Q: What does r2SCAN+rVV10 give for La1 O4 Sc2(130) [Cmcm]?
A: The surface energy γ is 1.16 J/m2.

Q: What does r²SCAN give for Fe2 Re3 Si3(10-10) [P6₃/mcm]?
A: The surface energy γ is 2.09 J/m2.